Task: estimate the ωB97M-V//ωB97X-D3(BJ) result for the dissociation of AsHF2⁻ into AsHF⁻ and F in the gas phase (remark: not checked against measurements).
Answer: dissociation energy at 0 K 4.21 eV

Task: estimate the ωB97M-V//ωB97X-D3(BJ) result for the gas-phase dissociation Rh(acac)(C2H4)⁺ → Rh(acac) + C2H4⁺ (acac: acetylacetonato) (remark: not checked against measurements; a ground state's spin is unsure; spin-contaminated).
Answer: dissociation energy at 0 K 4.96 eV

Q: What does ωB97M-V//ωB97X-D3(BJ) give for the dissociation of RuCl2⁻ into RuCl⁻ and Cl in the gas phase (remark: not checked against measurements)?
A: The dissociation energy at 0 K is 5.32 eV.

Q: What does ωB97M-V//ωB97X-D3(BJ) give for the gas-phase dissociation MoCl4(OtBu)⁺ (rearranged) → MoCl3(OtBu) + Cl⁺ (remark: not checked against measurements)?
A: The dissociation energy at 0 K is 7.05 eV.

Task: estimate the ωB97M-V//ωB97X-D3(BJ) result for the dissociation of MnBr(CO)⁻ into Mn(CO)⁻ and Br in the gas phase (remark: not checked against measurements; spin-contaminated; the ion may have a lower form).
Answer: dissociation energy at 0 K 4.27 eV

Q: What does ωB97M-V//ωB97X-D3(BJ) give for the gas-phase dissociation IrMe(CO)⁺ → Ir(CO) + CH3⁺ (remark: not checked against measurements)?
A: The dissociation energy at 0 K is 4.19 eV.

Q: What does ωB97M-V//ωB97X-D3(BJ) give for the gas-phase dissociation Sn(allyl)Me3⁻ → SnMe3⁻ + allyl (remark: not checked against measurements; the ion is at best metastable)?
A: The dissociation energy at 0 K is 0.27 eV.

Q: What does ωB97M-V//ωB97X-D3(BJ) give for the gas-phase dissociation Ru(iPrCp)⁻ → Ru⁻ + iPrCp (remark: not checked against measurements; a ground state's spin is unsure; an atom's spin-orbit lowering may be too small)?
A: The dissociation energy at 0 K is 2.75 eV.

Q: What does ωB97M-V//ωB97X-D3(BJ) give for the gas-phase fragmentation [SiCl(OH)3]⁻ (weakly associated fragments) → [Si(OH)3]⁻ + Cl (remark: not checked against measurements; the ion is at best metastable)?
A: The dissociation energy at 0 K is 3.39 eV.

Task: estimate the ωB97M-V//ωB97X-D3(BJ) result for the gas-phase dissociation SiBr(OMe)3⁻ → Si(OMe)3⁻ + Br (remark: not checked against measurements; the ion is at best metastable).
Answer: dissociation energy at 0 K 2.41 eV

Task: estimate the ωB97M-V//ωB97X-D3(BJ) result for the gas-phase dissociation MoMeF⁺ → MoF + CH3⁺ (remark: not checked against measurements).
Answer: dissociation energy at 0 K 4.24 eV

Task: estimate the ωB97M-V//ωB97X-D3(BJ) result for the gas-phase dissociation ClO⁺ → O⁺ + Cl (remark: not checked against measurements; unsure, as CCSD(T) disagrees).
Answer: dissociation energy at 0 K 5.75 eV

Task: estimate the ωB97M-V//ωB97X-D3(BJ) result for the reaction GeH⁺(g) → Ge(g) + H⁺(g) (remark: not checked against measurements; an atom's spin-orbit lowering may be too small).
Answer: dissociation energy at 0 K 8.58 eV

Task: estimate the ωB97M-V//ωB97X-D3(BJ) result for the gas-phase dissociation WMe6⁻ → WMe5⁻ + CH3 (remark: not checked against measurements).
Answer: dissociation energy at 0 K 2.15 eV

Q: What does ωB97M-V//ωB97X-D3(BJ) give for the dissociation of SnHI2⁻ into SnI2⁻ and H in the gas phase (remark: not checked against measurements)?
A: The dissociation energy at 0 K is 2.66 eV.

Q: What does ωB97M-V//ωB97X-D3(BJ) give for the gas-phase dissociation HfF2Cl2⁻ → HfFCl2 + F⁻ (remark: not checked against measurements)?
A: The dissociation energy at 0 K is 4.37 eV.

Task: estimate the ωB97M-V//ωB97X-D3(BJ) result for the gas-phase dissociation GaCl2(NMe3)⁻ → GaCl(NMe3) + Cl⁻ (remark: not checked against measurements).
Answer: dissociation energy at 0 K 1.34 eV

Task: estimate the ωB97M-V//ωB97X-D3(BJ) result for the gas-phase dissociation SnMe3(OSiH3)⁺ → SnMe3⁺ + SiH3O (remark: not checked against measurements).
Answer: dissociation energy at 0 K 1.71 eV

Task: estimate the ωB97M-V//ωB97X-D3(BJ) result for the unimolecular decomposition RhH(PF3)⁻ → PF3 + RhH⁻ in vacuum (remark: not checked against measurements).
Answer: dissociation energy at 0 K 2.62 eV

Q: What does ωB97M-V//ωB97X-D3(BJ) give for the gas-phase dissociation SiH3(SMe)⁻ (in loosely held pieces) → SiH3 + SMe⁻ (remark: not checked against measurements; the ion is at best metastable)?
A: The dissociation energy at 0 K is 1.71 eV.

Task: estimate the ωB97M-V//ωB97X-D3(BJ) result for the gas-phase dissociation BaF⁺ → Ba + F⁺ (remark: not checked against measurements).
Answer: dissociation energy at 0 K 18.65 eV

Task: estimate the ωB97M-V//ωB97X-D3(BJ) result for the gas-phase fragmentation of GeHCl2⁺ to H⁺ and neutral GeCl2 (remark: not checked against measurements).
Answer: dissociation energy at 0 K 6.52 eV

Q: What does ωB97M-V//ωB97X-D3(BJ) give for gas-phase bond cleavage in CrOBr⁻ yielding CrO + Br⁻ (remark: not checked against measurements)?
A: The dissociation energy at 0 K is 2.45 eV.

Q: What does ωB97M-V//ωB97X-D3(BJ) give for the gas-phase dissociation Li(allyl)⁺ → Li⁺ + allyl (remark: not checked against measurements)?
A: The dissociation energy at 0 K is 1.09 eV.